Computed values

When ReO2 in Pbcn is calculated with r2SCAN+rVV10, the bulk modulus B0 is 299 GPa.